[HSE06 on r2SCAN geometries] amorphous In-Zn oxide (In:Zn = 1:2), Zn atom (neighbours O at 1.94, 1.99, 2.06 and 2.24 Å; H at 1.66 Å; nearest metal Zn at 2.76 Å; 1.66 Å from the defect) at interstitial H (charge 0; as H on metal; nearest metals Zn at 1.7 Å, Zn at 1.8 Å, In at 2.8 Å, Zn at 2.9 Å and Zn at 3.3 Å) (remark: a learned potential made the glass; the structure isn't a minimum in HSE06; the isotropic part lacks core polarization; this form is never the stable one in HSE06): a_iso(⁶⁷Zn) = -27.2 MHz, principal ⁶⁷Zn hyperfine coupling constant of smallest magnitude = -12.9 MHz, principal value of A(⁶⁷Zn) with the second-largest magnitude = -27.8 MHz, principal ⁶⁷Zn HFCC (largest in magnitude) = -40.9 MHz
[HSE06 on r2SCAN geometries] amorphous Ga-Zn oxide (Ga:Zn = 1:2), Zn atom (neighbours O at 1.90, 1.97, 2.01 and 2.07 Å; nearest metal Ga at 2.74 Å; 2.32 Å from the defect) at interstitial H (charge 0; as H on metal; nearest metals Zn at 1.8 Å, Zn at 2.3 Å, Zn at 2.4 Å, Ga at 2.7 Å and Ga at 2.8 Å) (remark: a learned potential made the glass; the structure isn't a minimum in HSE06; the isotropic part lacks core polarization; this form is never the stable one in HSE06): a_iso(⁶⁷Zn) = -12.3 MHz, principal ⁶⁷Zn hyperfine coupling constant of smallest magnitude = -10.5 MHz, principal value of A(⁶⁷Zn) with the second-largest magnitude = -12.7 MHz, principal ⁶⁷Zn HFCC (largest in magnitude) = -13.8 MHz